Computed values

Task: estimate the PBE0-D3(BJ)/SMD//B3LYP-D4 with 12 explicit outer waters result for the deprotonation of [Sn(C₂H₃O₂)(OH)₃(H₂O)₂] to [Sn(C₂H₃O₂)(OH)₄(H₂O)]⁻ and H⁺ in aqueous solution (ligand, in any protonation state: acetate) (remark: the same calculation in ωB97M-V/SMD missed its lab check; the method's mean absolute error on like measurements is 2.2 log units).
Answer: acid dissociation constant (pKa) at 25 °C 3.9

Task: estimate the PBE0-D3(BJ)/SMD//B3LYP-D4 with 12 explicit outer waters result for the dissociation of aqueous [Ga(C₁₀H₁₃N₂O₈)(H₂O)] into [Ga(C₁₀H₁₂N₂O₈)]⁻, H⁺ and H₂O (ligand, in any protonation state: ethylenediaminetetraacetate) (remark: the same calculation in ωB97M-V/SMD missed its lab check; the method's mean absolute error on like measurements is 2.2 log units; a structure keeps a stray imaginary mode).
Answer: acid dissociation constant (pKa) at 25 °C 1.4

Task: estimate the PBE0-D3(BJ)/SMD//B3LYP-D4 with 12 explicit outer waters result for the aqueous-phase deprotonation reaction [Co(NO₃)(H₂O)₅]²⁺ → [Co(NO₃)(OH)(H₂O)₄]⁺ + H⁺ (ligand, in any protonation state: nitrate) (remark: the same calculation in ωB97M-V/SMD missed its lab check; the method's mean absolute error on like measurements is 2.2 log units).
Answer: acid dissociation constant (pKa) at 25 °C 3.5

Task: estimate the DLPNO-CCSD(T)/CBS//B3LYP-D4 plus ωB97M-V/SMD solvation with no outer waters and a literature proton hydration energy result for the solution-phase equilibrium [Au(C₃H₃O₄)(OH)(H₂O)₂]⁺ ⇄ [Au(C₃H₂O₄)(OH)(H₂O)] + H⁺ + H₂O (solvent: water) (ligand, in any protonation state: malonate) (remark: the same calculation in ωB97M-V/SMD missed its lab check; the method's mean absolute error on like measurements is 4.4 log units).
Answer: acid dissociation constant (pKa) at 25 °C -7.4

Task: estimate the PBE0-D3(BJ)/SMD//B3LYP-D4 with no outer waters and a literature proton hydration energy result for the solution-phase equilibrium [Ca(C₂H₃O₂)(H₂O)₆]⁺ ⇄ [Ca(C₂H₃O₂)(OH)(H₂O)₄] + H⁺ + H₂O (solvent: water) (ligand, in any protonation state: acetate) (remark: the same calculation in ωB97M-V/SMD missed its lab check; the method's mean absolute error on like measurements is 4.1 log units).
Answer: acid dissociation constant (pKa) at 25 °C 16.5

Task: estimate the PBE0-D3(BJ)/SMD//B3LYP-D4 with 12 explicit outer waters result for the reaction [La(NH₂OH)(H₂O)₇]³⁺ ⇌ [La(NH₂OH)(OH)(H₂O)₆]²⁺ + H⁺ in aqueous solution (ligand, in any protonation state: hydroxylamine) (remark: the same calculation in ωB97M-V/SMD missed its lab check; the method's mean absolute error on like measurements is 2.2 log units).
Answer: acid dissociation constant (pKa) at 25 °C 7.8

Q: What does ωB97M-V/SMD//B3LYP-D4 with 12 explicit outer waters give for the loss of H⁺ from [Cd(H₃SiO₄)(H₂O)₅]⁺ to give [Cd(H₃SiO₄)(OH)(H₂O)₄] in water (ligand, in any protonation state: silicate) (remark: this method missed its lab check; the method's mean absolute error on like measurements is 1.6 log units)?
A: The acid dissociation constant (pKa) at 25 °C is 9.2 and the ΔG° of reaction at 25 °C is 52.5 kJ/mol.

Q: What does PBE0-D3(BJ)/SMD//B3LYP-D4 with no outer waters and a literature proton hydration energy give for the aqueous equilibrium [Au(C2H8NO)(OH)(H2O)2]³⁺ ⇌ [Au(C2H6NO)(H2O)2]²⁺ + H2O + H⁺ (ligand, in any protonation state: ethanolamine) (remark: the same calculation in ωB97M-V/SMD missed its lab check; the method's mean absolute error on like measurements is 4.1 log units; a structure keeps a stray imaginary mode)?
A: The acid dissociation constant (pKa) at 25 °C is -11.5.

Task: estimate the PBE0-D3(BJ)/SMD//B3LYP-D4 with 12 explicit outer waters result for the acid dissociation [Hg(C₃H₄N₂)(H₂O)₅]²⁺ ⇌ [Hg(C₃H₄N₂)(OH)(H₂O)₂]⁺ + 2 H₂O + H⁺ in water (ligand, in any protonation state: imidazole) (remark: the same calculation in ωB97M-V/SMD missed its lab check; the method's mean absolute error on like measurements is 2.2 log units).
Answer: acid dissociation constant (pKa) at 25 °C -0.7

Task: estimate the DLPNO-CCSD(T)/CBS//B3LYP-D4 plus ωB97M-V/SMD solvation with no outer waters and a literature proton hydration energy result for the aqueous equilibrium [Pb(C6H4O2)(H2O)2] ⇌ [Pb(C6H4O2)(OH)]⁻ + H2O + H⁺ (ligand, in any protonation state: catecholate) (remark: the same calculation in ωB97M-V/SMD missed its lab check; the method's mean absolute error on like measurements is 4.4 log units).
Answer: acid dissociation constant (pKa) at 25 °C 11.7

Q: What does PBE0-D3(BJ)/SMD//B3LYP-D4 with no outer waters and a literature proton hydration energy give for the aqueous equilibrium [Pb(H2PO4)(H2O)4]⁺ ⇌ [Pb(HPO4)(H2O)4] + H⁺ (ligand, in any protonation state: phosphate) (remark: the same calculation in ωB97M-V/SMD missed its lab check; the method's mean absolute error on like measurements is 4.1 log units)?
A: The acid dissociation constant (pKa) at 25 °C is 5.8.

Q: What does ωB97M-V/SMD//B3LYP-D4 with 12 explicit outer waters plus a DLPNO-CCSD(T) correction found without them give for the aqueous-phase deprotonation reaction [Co(C₂H₃O₂)(H₂O)₅]²⁺ → [Co(C₂H₃O₂)(OH)(H₂O)₄]⁺ + H⁺ (ligand, in any protonation state: acetate) (remark: the same calculation in ωB97M-V/SMD missed its lab check; the method's mean absolute error on like measurements is 1.9 log units)?
A: The acid dissociation constant (pKa) at 25 °C is 0.8.

Q: What does ωB97M-V/SMD//B3LYP-D4 with no outer waters and a literature proton hydration energy give for the dissociation of aqueous [Cd(C₂O₄)(H₂O)₄] into [Cd(C₂O₄)(OH)(H₂O)₂]⁻, H⁺ and H₂O (ligand, in any protonation state: oxalate) (remark: this method missed its lab check; the method's mean absolute error on like measurements is 4.1 log units)?
A: The acid dissociation constant (pKa) at 25 °C is 9.2 and the ΔG° of reaction at 25 °C is 52.7 kJ/mol.

Task: estimate the ωB97M-V/C-PCM//B3LYP-D4 with no outer waters and a literature proton hydration energy result for the ionization of the monoanion [Co(C₁₀H₁₃N₂O₈)(H₂O)]⁻ to the dianion [Co(C₁₀H₁₂N₂O₈)(H₂O)]²⁻ and H⁺ in aqueous media (ligand, in any protonation state: ethylenediaminetetraacetate) (remark: the same calculation in ωB97M-V/SMD missed its lab check).
Answer: acid dissociation constant (pKa) at 25 °C 3.7